When Co<sub>3</sub>CuAl<sub>3</sub> [Cm] is calculated with r2SCAN meta-GGA, the density of states within about 0.4 eV of the Fermi energy is 0.571 states/eV per atom, the spin polarisation near the Fermi level is -45.42 % and the highest spin magnetic moment among all atomic sites is 2.005 μB.
We ran r2SCAN meta-GGA on a sheet of NiSeS and found that its vacuum work function is 4.99 eV.
When In substituting for Au in Co2AuSn [Pmmm] (under +1% of biaxial strain in the (100) plane ({110} on the underlying tetragonal axes), 25% In) is calculated with PBEsol+DMFT, the largest persistent d-electron local moment in the paramagnet is 0.440 μB and the maximum short-time (τ = 0) d-shell moment is 1.449 μB.
When Al<sub>3</sub>B<sub>2</sub>As<sub>5</sub>(100) surface [Imm2] (3.7 Å slab) is calculated with HISS, the IP is 6.24 eV.
We ran mBEEF on MnRh<sub>2</sub>Pd<sub>6</sub> [C2/m] (remark: not the ground state) and found that its magnetization M is 0.51 μB per atom.
When Ni<sub>5</sub>Co<sub>6</sub> [C2/m] is calculated with EAM (force field), the θ<sub>D</sub> from elastic constants is 428.9 K.
We ran DFT (PBEsol) on chalcopyrite BeGeAs<sub>2</sub> and found that its electron effective mass m* is 0.30 m0.
We ran r²SCAN+D3(BJ) on TiMo<sub>3</sub>S<sub>6</sub>Te<sub>2</sub> [P1] and found that its lattice parameter along the a axis is 3.248 Å, its cell length b is 5.713 Å and its c is 13.19 Å.
We ran HSE06 hybrid DFT on a thin (10-10)-oriented layer of Mg<sub>2</sub>Ir<sub>3</sub>Sb (roughly 8 angstroms thick, using the ordered phase's crystallographic axes, outermost magnesium atoms replaced by cadmium) and found that its vacuum work function is 4.57 eV.
When a neutral scandium antisite on the lanthanum site in LaScAl<sub>4</sub> [C2/m] (36-atom simulation cell) is calculated with DFT (PBEsol), the density of states within about 0.4 eV of the Fermi energy is 0.601 states/eV per atom.
When SrRhGa(101) surface [P4/nmm] (7.5 Å slab) is calculated with r²SCAN+SOC, the density of states within about 0.2 eV of the Fermi energy is 0.668 states/eV per atom.
We ran HSE06 hybrid DFT on a vanadium-on-zirconium substitution in a sheet of ordered Zr<sub>0.5</sub>Ti<sub>0.5</sub>I<sub>2</sub> (1-in-6 replacement) and found that its IP is 4.40 eV.